Computed values

crystal  symmetry  case  theory  remark  surface energy [J/m2]  experiment
RuNiGeSi (001)  P2_1, no. 4  4.6 Å thin film  DFT-PBEsol  -  2.17  -
cubic SrSi2 (001)  -  6.6 Å thin film  DFT-PBEsol  doubtful: it includes the strain energy of another functional's geometry  0.95  -
NiAs-type VP (11-20)  -  12.4 Å thin film  DFT-r2SCAN  -  2.04  -
Cu-In-Al compound CuInAl  Fmmm, no. 69  (110) surface plane, 4.4 Å thin film  PET-MAD-S 1.6 (machine-learned potential)  -  0.90  -
ZrNiSi2 (zirconium nickel silicide)  Pmn2_1, no. 31  (100) surface plane, 7.7 Å thin film  DFT-PBEsol  -  1.59  -
ordered GaP0.5As0.5 (11-20)  P3m1, no. 156  5.9 Å thin film  DFT-PBEsol  doubtful: it includes the strain energy of another functional's geometry  0.72  -
dhcp Ag (0001)  -  11.7 Å thin film  MEAM (force field)  -  0.83  Ag (Fm-3m): mean surface energy = 1.14 J/m²
SrFe2As2  I4/mmm  (100) surface, 7.9 Å film  DFT-r2SCAN  doubtful: it includes the strain energy of another functional's geometry  0.49  -